Calculations on ordered MgIn₀.₅Ga₀.₅ (space group P4/mmm, tetragonal) with r2SCAN yield an EFG Vzz (Mg) of 0.16 ×10²¹ V/m², an EFG asymmetry parameter η at the Mg site of 0.00, a Mg NQCC (absolute value) of 0.752 MHz, a highest Mg NQR frequency of 0.226 MHz, an EFG Vzz (In) of -2.59 ×10²¹ V/m² and an EFG asymmetry parameter η at the In site of 0.00.
Calculations on CoSc₇Br₁₂ (space group R3̄, rhombohedral) with r2SCAN+rVV10 yield an EFG Vzz (Co) of -1.70 ×10²¹ V/m², an EFG asymmetry parameter η at the Co site of 0.00, a Co NQCC (absolute value) of 17.3 MHz and a highest Co NQR frequency of 3.71 MHz.
With r2SCAN, we obtain for Sr₂AuAl (space group Amm2, orthorhombic) an EFG Vzz (Al) of -0.78 ×10²¹ V/m², an EFG asymmetry parameter η at the Al site of 0.29, an Al NQCC (absolute value) of 2.78 MHz and a highest Al NQR frequency of 0.821 MHz.
With r2SCAN, we obtain for Sc₂FeCuC (space group P4/mmm, tetragonal) an EFG Vzz (Sc) of -8.30 ×10²¹ V/m², an EFG asymmetry parameter η at the Sc site of 0.24, a Sc NQCC (absolute value) of 44.2 MHz, a highest Sc NQR frequency of 9.41 MHz, an EFG Vzz (Fe) of -12.5 ×10²¹ V/m² and an EFG asymmetry parameter η at the Fe site of 0.00.